Simulation summary

We ran DFT (PBEsol) on a neutral Si-site vacancy (5-fold site) in BaPtSi3 (I4mm, No. 107) (25-atom cell, μ_i = μ_i(pure element)) and found that its formation energy E_f is 1.57 eV.
When an Y atom occupying a Cr lattice site in MoSi2-type Cr2Al (1 out of 18) is calculated with DFT (r2SCAN), the DOS near E_F (about ±0.4 eV) is 0.744 states/eV per atom.
When TaMn2Ge (P4/mmm, No. 123) is calculated with DFT (LDA) (remark: doubtful: it includes the strain energy of another functional's geometry), the formation energy is -0.23 eV atom⁻¹.
When Ir substituting for Si in FeSi2 (P4/mmm) (1 in 16) is calculated with rev-vdW-DF2, the DOS near E_F (about ±0.4 eV) is 0.402 states/eV per atom.
When the (001) surface of CaLa2Zn (Immm) (18.4 Å film) is calculated with DFT (r2SCAN), the vacuum work function is 2.53 eV.
We ran DFT (PBEsol) on GaAl2P2Sb (Imm2, No. 44) and found that its calculated maximum bandgap in the neighbourhood of the Fermi energy is 0.698 eV and its calculated E_LUMO − E_HOMO is 0.698 eV.
We ran hybrid DFT (HSE06) on the (101) surface plane of Ta3WMn2 (P4/mmm, No. 123) (11.7 Å slab) and found that its vacuum work function is 4.02 eV.
We ran hybrid DFT (HSE06) on the (100) surface plane of CaRuAsF (P4/nmm, No. 129) (4.0 Å slab) and found that its calculated band gap is 0.63 eV.
When a Cl atom occupying an O lattice site (site 2 of 5) in ordered Mg0.2Zn0.8O (R3m, No. 160) (1 out of 20) is calculated with hybrid DFT (HSE06) (remark: doubtful: it includes the strain energy of another functional's geometry), the substitution energy is 2.92 eV.
We ran DFT (r2SCAN) on the (100) surface plane of strontium selenite (Pnma, No. 62) (12.5 Å slab) and found that its conduction band minimum below the vacuum level is 1.61 eV.
We ran hybrid DFT (HSE06) on the (110) surface of Rb3TaSe2Po2 (Fmm2) (21.2 Å film) and found that its calculated band gap is 2.20 eV.
We ran DFT (r2SCAN) on a neutral Ga-on-Cu antisite (5-fold site) in Ca2Cu3ZnGa4 (P-4m2, No. 115) (30-atom cell, μ_i = μ_i(pure element)) and found that its formation energy E_f is -0.28 eV.
We ran DFT (PBEsol) on the (111) surface plane of Cs2PoI6 (Fm-3m, No. 225) (20.3 Å slab) and found that its conduction band minimum below the vacuum level is 4.27 eV.
When the (110) surface plane of Sr2Sc2O5 (C2/m, No. 12) (7.7 Å slab) is calculated with DFT (LDA), the calculated band gap is 2.92 eV.
When the (110) surface plane of Mn2FeGa (Fm-3m, No. 225) (6.1 Å slab) is calculated with SOGGA, the vacuum work function is 4.56 eV.
When a 2D slab of yttrium bromide (R-3, No. 148) (2 layers thick) is calculated with r²SCAN+D3(BJ), the cleavage energy E_cl is 0.17 J m-2.
When PbSnSSe (R-3m, No. 166) is calculated with r²SCAN0, the calculated maximum bandgap in the neighbourhood of the Fermi energy is 0.918 eV and the calculated E_LUMO − E_HOMO is 0.918 eV.
When a Ru atom occupying a Pb lattice site in lead dioxide (Pnma, No. 62) (1 out of 8) is calculated with hybrid DFT (HSE06), the substitution energy is -0.66 eV.
We ran r²SCAN+D3(BJ) on a 2D slab of ScInS3 (Cmc21, No. 36) (1-layer-thick film) (remark: doubtful) and found that its electron band mass is 0.59 mₑ.
We ran hybrid DFT (HSE06) on the (11-20) surface plane of ordered In0.75Al0.25Sb (P3m1, No. 156) (11.3 Å slab) and found that its calculated direct band gap is 1.500 eV.
We ran r²SCAN+SOC on a neutral Sc-site vacancy (site 1 of 3) in ordered ScTe0.25Se0.75 (Pmmm, No. 47) (simulation box of 32 atoms) and found that its DOS near E_F (about ±0.4 eV) is 0.589 states/eV per atom.
When a Cl atom occupying a Se lattice site (site 2 of 4) in Cd5Hg3S4Se4 (R3m, No. 160) (1 out of 12) is calculated with hybrid DFT (HSE06), the substitution energy is 0.04 eV.
We ran SevenNet-0 (machine-learned potential) on GdNiGa (P-62m, No. 189) and found that its Hill-averaged shear modulus G_H is 19.95 GPa, its VRH Young's modulus is 55.84 GPa, its single-crystal elastic constant C11 is 109.9 GPa, its single-crystal elastic constant C12 is 73.28 GPa, its single-crystal elastic constant C13 is 88.71 GPa and its single-crystal elastic constant C33 is 119.0 GPa.
When a Sn atom occupying a Ta lattice site in KNaTa2O6 (Amm2, No. 38) (1 out of 6) is calculated with DFT (r2SCAN), the cell length a is 7.961 Å, the unit cell dimension b is 5.634 Å, the cell parameter along the c axis is 5.632 Å, the average of the 6 shortest interatomic distances from the doping site is 2.040 Å and the per-atom volume change ΔV/V_0 is 1.032 %.
When a (0001) thin film of Ir4Co (film thickness ~11 Å, {111}-oriented with respect to the parent cubic axes, Pt in place of the outermost Ir) is calculated with DFT (r2SCAN), the net magnetic moment μ is 0.36 μB/atom.
We ran DFT (PBEsol) on a neutral Hf-site vacancy (site 3 of 3) in Hf5Ga2C3 (P-1, No. 2) (30-atom cell, μ_i = μ_i(pure element)) and found that its formation energy E_f is 5.72 eV.
When Nb3Al2C (P4132, No. 213) is calculated with SCAN (remark: doubtful: it includes the strain energy of another functional's geometry), the formation energy is -0.55 eV atom⁻¹.
We ran TM on a sheet of In6Ga2TeSe7 (Cm) (2 layers) (remark: doubtful) and found that its ionisation energy is 5.47 eV.
We ran PET-OMat-S (machine-learned potential) on a neutral Hg-site vacancy (site 2 of 2) in Cd3Hg2ZnS6 (P3m1, No. 156) (48-atom cell, μ_i = μ_i(pure element)) and found that its formation energy E_f is 1.90 eV.
We ran DFT (PBEsol) on a Cu atom occupying a Mo lattice site (12-fold site) in Mo3B2 (P4/mbm, No. 127) (1 out of 18) (remark: doubtful) and found that its substitution energy is 0.27 eV.
When Pd3AgCu2 (P-3m1, No. 164) is calculated with EAM (force field), the mean atomic volume is 14.3 Å^3/atom.
When a Pt atom occupying a Pd lattice site (next to 10 Cu and 2 Pd) in Pd5Cu7 (C2/m, No. 12) (20% Pt doping) is calculated with DFT (PBEsol), the DOS near E_F (about ±0.4 eV) is 0.589 states/eV per atom.